PET-MAD-S 1.6 (machine-learned potential) gives ZrNbSiC (space group P6̄m2) an energy of formation of -0.76 eV per atom.
PBEsol predicts that Ca₄GeS₅ (space group I4) (remark: doubtful) has a lattice thermal conductivity along the c axis at 300 K of 3.796 W/(m K).
PBEsol gives Ba3Mg2ZnCu6 (space group C2/m) a bulk modulus of 43 GPa.
SG4 predicts that Zn₄S₃Se (space group P4̄m2) (pressure: 16 GPa) has a mean electronic relative permittivity of 6.366, a long-wavelength refractive index (mean over directions) of 2.523 and a birefringence (extraordinary less ordinary index) of -0.006.
r²SCAN gives LaCd (space group Cmcm) a density of 6.901 g/cm³, a mean distance to the nearest neighbour of 3.198 Å, a lattice constant a of 3.723 Å, a lattice constant b of 12.91 Å, a lattice constant c of 5.034 Å and a mean distance from the Cd site to its 2 nearest neighbours of 3.055 Å.
PBEsol predicts that Zr₃VIn₂C₂ (space group P3m1) has a resistivity at 300 K of 26.1 μΩ cm.
optB88-vdW predicts that YPt₂NiB (space group P4/mmm) (remark: without LO-TO splitting) has a top optical phonon of 498 cm⁻¹.
CHGNet 0.3.0 (machine-learned potential) predicts that Ba₂RuZnO₆ (space group Fm3̄m) (uniaxial strain ∥ [111]: +1%) (remark: not the ground state) has an energy relative to the unstrained cell of 0.516 meV/atom and a uniaxial stress, positive in tension of 1.279 GPa.
HSE06 gives LaSe₂ (space group C2/m) a mean distance from the Se site to its first shell of neighbours of 2.904 Å.
r²SCAN gives MgCu2Ga (space group P4/mmm) (+2.4% shear strain between [100] and [001]) a lowest optical phonon at the zone centre (negative if imaginary) of 89.49 cm⁻¹.
PET-OMat-S (machine-learned potential) gives Ti₂NiSi₂ (space group P4/mbm) a bulk modulus of 152 GPa.
HSE06 predicts that ZnAlAsSe (space group R3m) has a calculated band gap of 2.35 eV.
rVV10 predicts that MgGa₂SnO₆ (space group P3̄m1) has an elastic constant C33 of 77.35 GPa, an elastic constant C44 of 39.93 GPa and a Poisson's ratio (Hill average) of 0.256.
HSE06 predicts that LuInSe₂ (space group R3m) ((0001) plane strained biaxially by -0.5%) (remark: without LO-TO splitting) has a top optical phonon of 168 cm⁻¹.
PET-OMat-S (machine-learned potential) gives ZrTi₂B₆ (space group R3̄m) a bulk modulus of 234 GPa.
PBEsol predicts that LiBa₂NS (space group P4/mmm) has a bulk modulus of 50 GPa.